zircon-type HfSiO₄, lanthanum dopant on a hafnium site next to a silicon-on-hafnium antisite defect, charge -2, spin 1/2, about C1 symmetry, nucleus: O with 1 Si at 1.60 Å and 1 Hf at 2.10 Å, 2.6 Å from the atom with the most spin
functional: HSE06 hybrid DFT
site-projected net spin of p character (PAW sphere): 0.021 electrons

3-atom Ag nanocluster on β-Si₃N₄(101̄0) whose surface holds 4.5 NH₂ and 4.5 NH per nm², lowest-lying isomer found, unreacted with the support
functional: DFT (PBEsol)
remark: the same calculation in r2SCAN+rVV10 missed its lab check
binding energy per atom relative to isolated adatoms (positive = bound): 1.17 eV
per-atom energy with the bulk metal as zero: 1.37 eV
energy released per atom on forming the adsorbed cluster from free gas-phase atoms (positive if exothermic): 1.72 eV

a 5-atom Sb cluster on Ru(0001), with a quarter layer of O in hcp hollows (2×2), unreacted with the surface
functional: RPBE
remark: the same calculation in r2SCAN+rVV10 missed its lab check
heaped or upright form energy, taken relative to the flat-lying form: 1.38 eV

α-cristobalite SiO₂(101) slab bearing 4.9 single silanols (≡Si-OH) per square nanometer of surface, band of the O-H stretch of weakly hydrogen-bonded OH bonded to Si (3 modes per cell) at the reacting site before the step Mg-O-H* + HfCl4 → Mg-O-HfCl3* + HCl (earlier: MgCp2 binds at O-H and loses Cp as CpH, then H2O replaces the grafted group's Cp with OH, releasing CpH), slab model with a cell area of 1.6 nm²
functional: r2SCAN+rVV10
remark: such values missed their lab check in r2SCAN+rVV10; other bonds also changed, which the equation doesn't show
harmonic wavenumber of the lowest mode in the band: 3638 cm-1
upper end of the band's harmonic frequency range: 3689 cm-1
harmonic wavenumber for polarization perpendicular to the surface: 3674 cm-1
infrared absorption wavenumber (harmonic approx., in-plane field): 3658 cm-1